Simulation summary

| Compound | System | Functional | Remark | Result |
|---|---|---|---|---|
| chlorine incorporated in place of oxygen in an amorphous oxide of In, Ga and Zn in the atomic ratio 2:1:1 | site: O, original neighbors: Ga 1.86 Å, Ga 1.88 Å, Zn 2.10 Å, In 2.14 Å | DFT-r2SCAN | a learned potential made the glass; not checked against measurements; one site in one model; in a larger cell the conduction band may take its electrons | charge-state transition level (1+/1-) under the CBM -1.47 eV |
| interstitial oxygen in amorphous InGaZnO4 quenched at 270 K/ps | at a site where it rests at charge 0 as a peroxide ion, with O bonded to In at 2.18 Å, In at 2.21 Å, and O bonded to In at 2.11 Å | DD-PBE0 | a learned potential made the glass; not checked against measurements, and a related check on crystals missed; one site in one model | charge-state transition level (0/2-) under the CBM 1.28 eV; charge-state transition level (0/2-) referenced to the VBM 2.33 eV |
| interstitial O2 molecule in amorphous In-Ga-Zn oxide (In:Ga:Zn = 3:1:2) | site by a void, relaxed structure for q = 0: triplet O2, zero metal coordination on each O | HISS | a learned potential made the glass; not checked against measurements, and a related check on crystals missed; one site in one model | charge-state transition level (0/1-) under the CBM 0.33 eV |
| O_i in a-In-Ga-O (In:Ga = 3:1) | site with a peroxide configuration at q = 0, O–Ga and O–In bonds of 1.95 and 2.22 Å on one O and 1.93 and 2.33 Å on the other, respectively | DD-PBE0 | a learned potential made the glass; not checked against measurements, and a related check on crystals missed; one site in one model | charge-state transition level (0/2-) under the CBM 0.79 eV; charge-state transition level (0/2-) referenced to the VBM 2.21 eV |